Compound, Space group, Theory, Result
Co₇Al, Fm3̄m, optB86b-vdW, DOS within ~0.2 eV of EF 1.337 states/eV per atom; spin polarization around the Fermi energy -63.00 %; maximum site-projected spin moment 1.407 μ_B
Ba₄BiTe₂I, I4/mmm, M06-SX, calculated band gap 1.09 eV